Computed values

* ordered GaP<sub>0.4</sub>As<sub>0.6</sub> (space group Cm), neutral As-on-P antisite, 30-atom host supercell, chemical potentials taken from the elemental phases: MACE-MPA-0 (machine-learned potential) energy of formation 0.1 eV
* Li<sub>2</sub>GaAlGe<sub>2</sub> (space group R3m), neutral native Ga interstitial, 24-atom host supercell, chemical potentials taken from the elemental phases: optB88-vdW (remark: doubtful: it includes the strain energy of another functional's geometry) energy of formation 1.7 eV
* dipotassium tetrachloroplatinate (space group P4/mmm), neutral vacant K site, 28-atom host supercell, chemical potentials taken from the elemental phases: GGA-PBEsol energy of formation 4.1 eV
* Ti<sub>4</sub>Pt<sub>4</sub>Ge<sub>3</sub>Si (space group Amm2), neutral vacant Ti site (site 2 of 3), 24-atom host supercell, chemical potentials taken from the elemental phases: r²SCAN (remark: doubtful: it includes the strain energy of another functional's geometry) energy of formation 4.4 eV
* BiSb<sub>3</sub>S<sub>2</sub>Te<sub>4</sub> (space group Cm), neutral S-on-Te antisite (site 3 of 4), 30-atom host supercell, chemical potentials taken from the elemental phases: PBE+D3 (remark: doubtful: it includes the strain energy of another functional's geometry) energy of formation -0.3 eV
* BaRh<sub>2</sub> (space group Fd-3m), neutral vacant Rh site, barium-rich, 24 atoms/cell: r²SCAN (remark: doubtful) energy of formation 0.3 eV
* zirconium(III) nitride (space group P6<sub>3</sub>/mmc), neutral interstitial H atom, +0.8% biaxial (0001) strain, 36-atom supercell, Zr-rich conditions: GGA-PBEsol energy of formation 0.5 eV
* GST-124 (space group R3m), neutral vacant Te site (next to 3 Sb), 28-atom host supercell, chemical potentials taken from the elemental phases: PET-MAD-S 1.6 (machine-learned potential) (remark: doubtful: it includes the strain energy of another functional's geometry) energy of formation 1.4 eV